ωB97M-V without VV10//ωB97X-D3(BJ) predicts that gaseous RuH (name: ruthenium monohydride) has a dipole moment of 2.75 D.